Simulation summary

The reaction O-H* + La(iPrCp)3 → O-La(iPrCp)2* + iPrCpH (first ligand exchange) on α-cristobalite SiO₂(101) surface with 4.9 single silanol groups/nm² (simulation box cross-sectional area: 1.63 nm2) was studied in transition-state theory on HSE06-D3(BJ)//r²SCAN+rVV10 (remark: r2SCAN+rVV10 missed its lab check on barriers; crowded by its periodic images; the products lie above the transition state), where its log10 k for the surface reaction of the adsorbed reactant (k in s⁻¹, 100 °C) equals 4.5, its log10 k for the surface reaction of the adsorbed reactant (k in s⁻¹, 200 °C) equals 6.2, its log10 k for the surface reaction of the adsorbed reactant (k in s⁻¹, 300 °C) equals 7.3 and its log10 k for the surface reaction of the adsorbed reactant (k in s⁻¹, 400 °C) equals 8.1.

Within transition-state theory on r²SCAN+rVV10, the reaction O-H* + AlMe2Cl → O-AlMeCl* + CH4 (first ligand exchange) on amorphous HfO₂ with a surface OH density of 6.7 nm⁻² (simulation box cross-sectional area: 1.19 nm2) (remark: this method missed its lab check on barriers; one patch of a glass that a learned potential made; other bonds change too) is found to have a log10 k for the surface reaction of the adsorbed reactant (k in s⁻¹, 100 °C) of 4.5, a log10 k for the surface reaction of the adsorbed reactant (k in s⁻¹, 200 °C) of 6.2, a log10 k for the surface reaction of the adsorbed reactant (k in s⁻¹, 300 °C) of 7.3 and a log10 k for the surface reaction of the adsorbed reactant (k in s⁻¹, 400 °C) of 8.1.

The etch step (*N)SnF3 + HF(g) → *NH + SnF4(g) (HF breaking the last Sn-N back bond; once the site has reacted with 2 HF; Sn in place of the reacting Si atom; the site also has a dative bond to *NH; the site also has a dative bond to *NH2) on β-Si₃N₄(0001) with surface group densities of 6.0 nm⁻² for NH₂ and 6.0 nm⁻² for NH (simulation box with 1.50 nm² in-plane area) was studied in transition-state theory on HSE06-D3(BJ)//r²SCAN+rVV10 with a ωB97M-V cluster correction (remark: r2SCAN+rVV10 missed its lab check on barriers; the products lie above the transition state), where its log₁₀ of the surface reaction rate constant k (s⁻¹) from the adsorbed state at 25 °C equals -11.7, its log₁₀ of the surface reaction rate constant k (s⁻¹) from the adsorbed state at 250 °C equals -1.2 and its log₁₀ of the surface reaction rate constant k (s⁻¹) from the adsorbed state at 600 °C equals 4.4.

Within transition-state theory on RPBE//r²SCAN+rVV10, the ligand transfer F* + AlCl3 → Cl* + AlFCl2, which hands Cl to a top Hf atom (originally bonded to 6 F) on (100)-oriented HfF₄ surface (periodic surface cell, 1.52 nm² in area) (remark: r2SCAN+rVV10 missed its lab check on barriers; the products lie above the transition state) is found to have a log10 k (k in s⁻¹) at 150 °C, starting from the adsorbed state of 8.0, a log10 k (k in s⁻¹) at 250 °C, starting from the adsorbed state of 8.7 and a log10 k (k in s⁻¹) at 350 °C, starting from the adsorbed state of 9.2.

Within transition-state theory on r²SCAN+rVV10, the reaction O-H* + SiCl4 → O-SiCl3* + HCl (first ligand exchange) on chlorinated α-Al2O3(0001), with 5.1 terminal Cl and 5.1 bridging OH per nm² (1.37 nm² cell) (remark: this method missed its lab check on barriers) is found to have a log10 k for the surface reaction of the adsorbed reactant (k in s⁻¹, 300 °C) of -15.9 and a log10 k for the surface reaction of the adsorbed reactant (k in s⁻¹, 400 °C) of -11.9.

The reaction AsH2C(CH3)3(g) + Cl* → AsHC(CH3)3* + HCl(g) (exchange with a surface group; the molecule's H atom bonds to the surface group's Cl atom, and the rest of the molecule stays on the surface) at a surface Ga atom on otherwise clean (110)-oriented GaSb surface (neighbouring Sb atom carrying H, lateral cell area 1.58 nm²) was studied in transition-state theory on rev-vdW-DF2//r²SCAN+rVV10 (remark: not checked against measurements; the products lie above the transition state), where its log10 k (s⁻¹) for barrier crossing from the adsorbed state, 400 °C equals 5.8, its log10 k (s⁻¹) for barrier crossing from the adsorbed state, 550 °C equals 7.3 and its log10 k (s⁻¹) for barrier crossing from the adsorbed state, 700 °C equals 8.3.

Within transition-state theory on rev-vdW-DF2//r²SCAN+rVV10, the reaction PH3(g) → PH2* + H* (dissociative adsorption) at neighbouring atoms of two dimers in one row (bare Ge and bare Ge) on clean Si(001)-(2×1) (slab model with a 2.36 nm² lateral cell) (remark: r2SCAN+rVV10 missed its lab check on barriers; a state with two lone dangling bonds may have a lower, spin-polarized form; the adsorbed state is at another site) is found to have a log10 k (s⁻¹) for barrier crossing from the adsorbed state, 400 °C of 6.6, a log10 k (s⁻¹) for barrier crossing from the adsorbed state, 600 °C of 8.0, a log10 k (s⁻¹) for barrier crossing from the adsorbed state, 800 °C of 8.8 and a log10 k (s⁻¹) for barrier crossing from the adsorbed state, 1000 °C of 9.4.

The reaction O-H* + In(acac)3 → O-In(acac)2* + Hacac (first ligand exchange) on hydroxylated rutile SnO₂(110) with 4.7 terminal OH and 4.7 bridging OH per nm² (slab model with a 1.29 nm² lateral cell) was studied in transition-state theory on rev-vdW-DF2//r²SCAN+rVV10 (remark: r2SCAN+rVV10 missed its lab check on barriers; crowded by its periodic images; sensitive to the slab's thickness; the products lie above the transition state; the saddle may be that of another motion), where its log10 k (s⁻¹) for barrier crossing from the adsorbed state, 100 °C equals 10.1, its log10 k (s⁻¹) for barrier crossing from the adsorbed state, 200 °C equals 10.7, its log10 k (s⁻¹) for barrier crossing from the adsorbed state, 300 °C equals 11.1 and its log10 k (s⁻¹) for barrier crossing from the adsorbed state, 400 °C equals 11.3.

The reaction AlCl3(g) → AlCl2* + Cl* (dissociative adsorption; AlCl2 goes to the N atom and Cl to the In atom) at two bonded surface atoms (bare In and bare N) on bare InN(10-10) (slab model with a 1.61 nm² lateral cell) was studied in transition-state theory on rev-vdW-DF2//r²SCAN+rVV10 (remark: r2SCAN+rVV10 missed its lab check on barriers; the saddle may be that of another motion), where its log10 k (s⁻¹) for barrier crossing from the adsorbed state, 400 °C equals 9.1, its log10 k (s⁻¹) for barrier crossing from the adsorbed state, 550 °C equals 9.8 and its log10 k (s⁻¹) for barrier crossing from the adsorbed state, 700 °C equals 10.2.

The reaction GaCl2* → GaCl* + Cl* (decomposition of an adsorbed fragment; the group's Cl moves to a surface N atom that is two bonds from its site, and its Ga atom bonds to a surface Ga atom that is three or more bonds from its site) at two bonded surface atoms (Ga-H and N-GaCl2) on otherwise clean (10-10)-oriented GaN surface (slab model with a 1.32 nm² lateral cell) was studied in transition-state theory on r²SCAN+rVV10 (remark: this method missed its lab check on barriers; a higher saddle may lie on the way; a spin crossing wasn't calculated; the surface rearranged as it relaxed), where its log₁₀ of the first-order rate constant for barrier crossing at 700 °C, in s⁻¹ equals -1.1, its log₁₀ of the first-order rate constant for barrier crossing at 900 °C, in s⁻¹ equals 1.4 and its log₁₀ of the first-order rate constant for barrier crossing at 1100 °C, in s⁻¹ equals 3.1.

Within transition-state theory on r²SCAN+rVV10, the reaction CH3* + H* → CH4(g) (recombinative desorption) at the two atoms of one dimer (Ge-CH3 and Sn-H) on otherwise clean Ge(001)-2×1 (2.56 nm² cell) (remark: this method missed its lab check on barriers; the surface rearranged as it relaxed) is found to have a log₁₀ of the first-order rate constant for barrier crossing at 300 °C, in s⁻¹ of -2.2, a log₁₀ of the first-order rate constant for barrier crossing at 400 °C, in s⁻¹ of 0.1 and a log₁₀ of the first-order rate constant for barrier crossing at 500 °C, in s⁻¹ of 1.9.

The reaction Ga(CH3)2* + H* → GaCH3* + CH4(g) (elimination from an adsorbed fragment; the group's CH3 leaves with the other site's H) at two bonded surface atoms (Ge-Ga(CH3)2 and Ge-H) on Ge(110) surface with its remaining dangling bonds terminated by H (slab model with a 1.36 nm² lateral cell) was studied in transition-state theory on RPBE//r²SCAN+rVV10 (remark: not checked against measurements), where its log₁₀ of the first-order rate constant for barrier crossing at 300 °C, in s⁻¹ equals -1.8, its log₁₀ of the first-order rate constant for barrier crossing at 400 °C, in s⁻¹ equals 0.4 and its log₁₀ of the first-order rate constant for barrier crossing at 500 °C, in s⁻¹ equals 2.0.

The reaction Si-H* + InMe3 → Si-InMe2* + CH4 (ligand exchange on a hydrogen-ended surface) on 4H-SiC(0001) fully terminated by H on the top-layer Si atoms, one per atom (simulation box cross-sectional area: 0.98 nm2) was studied in transition-state theory on HSE06-D3(BJ)//r²SCAN+rVV10 with a ωB97M-V cluster correction (remark: not checked against measurements; on the hexagonally stacked one of this polytype's two terraces), where its log10 k for the surface reaction of the adsorbed reactant (k in s⁻¹, 300 °C) equals -5.1 and its log10 k for the surface reaction of the adsorbed reactant (k in s⁻¹, 400 °C) equals -2.5.

Within transition-state theory on HSE06-D3(BJ)//r²SCAN+rVV10, the reaction Sb(CH3)3(g) → Sb(CH3)2* + CH3* (dissociative adsorption) at the two atoms of one dimer (bare As and bare As) on clean GaAs(001)-β2(2×4) (the dimer is a top one, 2.55 nm² cell) (remark: r2SCAN+rVV10 missed its lab check on barriers; a higher saddle may lie on the way; the adsorbed state is at another site) is found to have a log10 k (s⁻¹) for barrier crossing from the adsorbed state, 400 °C of -11.6, a log10 k (s⁻¹) for barrier crossing from the adsorbed state, 550 °C of -7.2 and a log10 k (s⁻¹) for barrier crossing from the adsorbed state, 700 °C of -4.0.

The etch step Br2(g) → Br (on 1 S) + Br (on 2 Zn) (Br2 breaking its Br-Br bond) on bare ZnS(110) of the F4̄3m zinc-blende polymorph (periodic surface cell, 1.22 nm² in area) was studied in transition-state theory on HSE06-D3(BJ)//r²SCAN+rVV10 (remark: not checked against measurements; a lower path may exist), where its log10 k (k in s⁻¹) at 25 °C, starting from the adsorbed state equals 7.6, its log10 k (k in s⁻¹) at 250 °C, starting from the adsorbed state equals 9.8 and its log10 k (k in s⁻¹) at 600 °C, starting from the adsorbed state equals 11.0.

Within transition-state theory on HSE06-D3(BJ)//r²SCAN+rVV10, the etch step (*O)(*Si)(*SiH)SiH + HCl(g) → (*O)(*SiH)SiHCl + *SiH (HCl breaking the Si-Si back bond; O inserted in one of its back bonds) on H-terminated Si(100)-(2×1) (one H per dimer atom) (simulation box with 1.18 nm² in-plane area) (remark: r2SCAN+rVV10 missed its lab check on barriers) is found to have a log₁₀ of the surface reaction rate constant k (s⁻¹) from the adsorbed state at 25 °C of -16.8, a log₁₀ of the surface reaction rate constant k (s⁻¹) from the adsorbed state at 250 °C of -4.4 and a log₁₀ of the surface reaction rate constant k (s⁻¹) from the adsorbed state at 600 °C of 2.2.

The ligand transfer O* + SiF4 → O-SiF3* + F*, which hands F to a top In atom (originally bonded to 5 O) on bare bixbyite In2O3(111) (1.78 nm² cell) was studied in transition-state theory on HSE06-D3(BJ)//r²SCAN+rVV10 (remark: not checked against measurements; a higher saddle may lie on the way; the ligand ends on another atom; the saddle covers only a later part of the step), where its log10 k (k in s⁻¹) at 150 °C, starting from the adsorbed state equals 6.6, its log10 k (k in s⁻¹) at 250 °C, starting from the adsorbed state equals 7.9 and its log10 k (k in s⁻¹) at 350 °C, starting from the adsorbed state equals 8.8.

Within transition-state theory on r²SCAN+rVV10, the etch step *RuO2 + *Cl → RuO2Cl(g) (the Ru is an adatom, and takes Cl from the terrace) on Ru(10-10) with 1.1 Cl per nm² on its terrace (0.92 nm² cell) (remark: not checked against measurements; its electronic state is in doubt; r2SCAN+rVV10's magnetism here may be an artefact; the products lie above the transition state) is found to have a log10 of the barrier-crossing rate constant in s⁻¹ at 25 °C of 3.7, a log10 of the barrier-crossing rate constant in s⁻¹ at 250 °C of 7.6 and a log10 of the barrier-crossing rate constant in s⁻¹ at 600 °C of 9.6.

The etch step (*NH)2(*O)SiF + HF(g) + NH3(g) → (*NH)2SiF2 + *OH + NH3(g) (HF breaking the Si-O back bond, with NH3 as the proton's relay) on amorphous Si2N2O with 1.7 NH2, 3.4 OH and 3.4 NH per nm² (at the Si that starts bonded to F at 1.59, O at 1.64, N at 1.69 and N at 1.71 Å, whose 1.64 Å bond breaks, 1.18 nm² cell) was studied in transition-state theory on rev-vdW-DF2//r²SCAN+rVV10 (remark: r2SCAN+rVV10 missed its lab check on barriers; a proton is already shared or passed in the adsorbed state; its edge-sharing tetrahedra may be unusually reactive; one patch of a glass that a learned potential made; one site of one small amorphous model; the surface is metastable, as it has a lower form), where its log₁₀ of the surface reaction rate constant k (s⁻¹) from the adsorbed state at 25 °C equals -9.4, its log₁₀ of the surface reaction rate constant k (s⁻¹) from the adsorbed state at 250 °C equals -0.3 and its log₁₀ of the surface reaction rate constant k (s⁻¹) from the adsorbed state at 600 °C equals 4.5.

The ligand transfer Cl* + SiI(CH3)3 → I* + SiCl(CH3)3, which hands I to a top Mg atom (originally bonded to 5 Cl) on (10-14)-oriented MgCl₂ surface (periodic surface cell, 1.56 nm² in area) was studied in transition-state theory on ωB97M-V//r²SCAN+rVV10 (remark: r2SCAN+rVV10 missed its lab check on barriers), where its log10 k (k in s⁻¹) at 150 °C, starting from the adsorbed state equals -1.6, its log10 k (k in s⁻¹) at 250 °C, starting from the adsorbed state equals 1.1 and its log10 k (k in s⁻¹) at 350 °C, starting from the adsorbed state equals 2.9.

The ligand transfer F* + SiBr(CH3)3 → Br* + SiF(CH3)3, which hands Br to a top Li atom (originally bonded to 5 F) on (100)-oriented LiF surface (periodic surface cell, 1.18 nm² in area) was studied in transition-state theory on rev-vdW-DF2//r²SCAN+rVV10 (remark: r2SCAN+rVV10 missed its lab check on barriers; the products lie above the transition state), where its log10 k (k in s⁻¹) at 150 °C, starting from the adsorbed state equals -2.9, its log10 k (k in s⁻¹) at 250 °C, starting from the adsorbed state equals 0.0 and its log10 k (k in s⁻¹) at 350 °C, starting from the adsorbed state equals 2.0.

The ligand transfer O* + COF2 → O-COF* + F*, which hands F to a top Y atom (originally bonded to 5 O) on (111)-oriented bixbyite Y₂O₃ with a clean surface (periodic surface cell, 1.94 nm² in area) was studied in transition-state theory on rev-vdW-DF2//r²SCAN+rVV10 (remark: not checked against measurements; a higher saddle may lie on the way; the saddle covers only a later part of the step), where its log10 k (k in s⁻¹) at 150 °C, starting from the adsorbed state equals 5.2, its log10 k (k in s⁻¹) at 250 °C, starting from the adsorbed state equals 6.8 and its log10 k (k in s⁻¹) at 350 °C, starting from the adsorbed state equals 7.9.

Within transition-state theory on r²SCAN+rVV10, the etch step *OH + *OH → *O + H2O(g) (H2O forming from OH and a neighbouring OH; once the site has reacted with 2 HF) on bare (10-10) surface of wurtzite ZnO (simulation box with 1.34 nm² in-plane area) (remark: not checked against measurements; the initial surface may have a lower form; the products lie above the transition state) is found to have a base-10 logarithm of the rate constant k (s⁻¹) for crossing the activation barrier at 25 °C of -14.8, a base-10 logarithm of the rate constant k (s⁻¹) for crossing the activation barrier at 250 °C of -2.7 and a base-10 logarithm of the rate constant k (s⁻¹) for crossing the activation barrier at 600 °C of 3.7.

The reaction AlCl3 → AlCl2* + Cl* (dissociative adsorption) on bare Al(111) facet (slab model with a 1.10 nm² lateral cell) was studied in transition-state theory on rev-vdW-DF2//r²SCAN+rVV10 (remark: r2SCAN+rVV10 missed its lab check on barriers), where its log10 k (s⁻¹) for barrier crossing from the adsorbed state, 100 °C equals 8.2, its log10 k (s⁻¹) for barrier crossing from the adsorbed state, 200 °C equals 9.3, its log10 k (s⁻¹) for barrier crossing from the adsorbed state, 300 °C equals 10.0 and its log10 k (s⁻¹) for barrier crossing from the adsorbed state, 400 °C equals 10.5.